Compound, Symmetry, Case, Theory, Remark, Heat of solution from its element [eV]
YbLiSb, "Pnma, orthorhombic", dilute limit of Cu doping, r²SCAN, it replaces Li; with a chemical potential of -0.82 eV for the replaced atom, 0.18